Simulation summary

We ran r2SCAN on Fe_Ga in luzonite-type Ga0.75Al0.25As (atomically ordered alloy) and found that its shortest Fe–As separation, defect charge 0 is 2.43 Å, its distance of the Fe atom from the lattice site, charge 0 is 0.00 Å, its shortest Fe–As separation, defect charge -1 is 2.42 Å and its distance of the Fe atom from the lattice site, charge -1 is 0.00 Å.